Crystal	Space group	Case	Theory	Remark	Result	observed
tetragonal rubidium mercury fluoride (Rb₂HgF₅)	P4/mmm	using the Cs₂HgF₅ cell parameters	GGA-PBEsol	-	lowest Γ-point phonon frequency excluding acoustic modes (imaginary reported as negative) -48.23 cm-1	-
AgBiF4	P4/mmm	-	PBEsol+D4	-	atomic volume 14.8 A^3/atom	-
V5Mo3	Pmm2	-	PET-OMat-S (machine-learned potential)	-	lowest Γ-point phonon frequency excluding acoustic modes (imaginary reported as negative) 129.4 cm-1	-
monoclinic TiSe₂I₂	C2/m	using the ZrSe₂I₂ cell parameters	HSE06+D3	-	computed E_g 1.74 eV	-
monoclinic ZnAl₂GeN₄	Pm	-	GGA-PBEsol	-	lowest Γ-point phonon frequency excluding acoustic modes (imaginary reported as negative) 136.3 cm-1; mean clamped-ion dielectric constant 5.383; polarization-averaged long-wavelength refractive index 2.320	-
monoclinic Al₂In₂PAsSb₂	Cm	-	HSE	-	lowest Γ-point phonon frequency excluding acoustic modes (imaginary reported as negative) 41.30 cm-1	-
rhombohedral NiAuAl₂ intermetallic	R3m	-	HSE	-	lowest Γ-point phonon frequency excluding acoustic modes (imaginary reported as negative) 68.39 cm-1	-
cubic silver tin antimonide (AgSnSb)	F-43m	+2.25% [001] uniaxial strain	PET-OMat-S+D3(BJ) (machine-learned potential)	without LO-TO splitting	highest phonon wavenumber at q = 0 (without LO–TO splitting) 117 cm-1	-
cubic Fe₂NiPb intermetallic	F-43m	-	vdW-DF	-	near-Fermi-level density of states (DOS, window half-width ≈ 0.2 eV) 0.631 states/eV per atom; average electron speed at the Fermi level 3.906 10⁵ m/s; spin polarization near E_F -27.01 %; maximum local spin moment 2.844 Bohr magnetons	-
CsCl-type IrGa	-	-	GGA-PBEsol	-	isotropically averaged linear thermal expansion coefficient (TEC) at 300 K 9.925 ppm/°C; Gruneisen gamma at 300 K 2.555	-
trigonal CaMgAu₂In₂ intermetallic	P-3m1	-	r²SCAN	-	lowest Γ-point phonon frequency excluding acoustic modes (imaginary reported as negative) 42.53 cm-1	-
trigonal CoNiCuAl₃ intermetallic	P3m1	(11-20) plane strained biaxially by -1.6%	r²SCAN	-	strain along the (11-20) plane normal 0.994 %	-
rhombohedral ZnAlInTiO₆	R3	-	LDA	-	CBM effective mass 0.69 m_e	-
thortveitite-type scandium pyrosilicate	-	-	B1WC	-	computed minimum direct band gap 6.307 eV	-
trigonal elemental selenium	P3₁21	-0.75% [1-100] uniaxial strain	r2SCAN+D3(BJ)	doubtful: it relaxed to a cell whose proportions differ from the given one's by over 8%	strain energy per atom 0.051 meV per atom; σ (uniaxial, tension positive) -0.085 GPa	-
tetragonal GeO₂ (germanium oxide)	I4₁/amd	-	GGA-PBEsol	-	VRH shear modulus G 89.31 GPa; Hill-averaged Young's modulus 230.3 GPa; elastic modulus C11 346.2 GPa; elastic modulus C12 86.68 GPa; elastic modulus C13 131.0 GPa	GeO2 (amorphous, glass): Young's modulus 43.3 GPa; GeO2 (tetragonal, P42/mnm): shear modulus 150 GPa
monoclinic SrCu₂In₅ intermetallic	C2/m	-	GGA-PBEsol	-	ΔE_f -0.20 eV/atom	-
monoclinic Cu₃Sn₄ intermetallic	C2/m	-	LDA	doubtful: it includes the strain energy of another functional's geometry	ΔE_f -0.03 eV/atom	-
hexagonal zirconium tantalum niobium nitride (ZrTaNb₄N₆)	P-6m2	-	HSE	-	atomic volume 10.7 A^3/atom	-
defect chalcopyrite zinc selenogallate	-	-	LDA	-	ΔE_f -0.60 eV/atom	-
monoclinic niobium tungsten selenide (NbWSe₄)	P2/m	using the NbWS₄ cell parameters	GGA-PBEsol	-	near-Fermi-level density of states (DOS, window half-width ≈ 0.2 eV) 0.519 states/eV per atom	-
LaY2In	P4/mmm	-	rev-vdW-DF2	-	ΔE_f -0.28 eV/atom	-
rhombohedral cesium potassium cadmium phosphide (Cs₂K₂CdP₂)	R-3m	-	r²SCAN	-	atomic volume 41.1 A^3/atom	-
orthorhombic Zr₄Nb₄Al₃Ga intermetallic	Amm2	-	PET-MAD-S 1.6 (machine-learned potential)	-	ΔE_f -0.38 eV/atom	-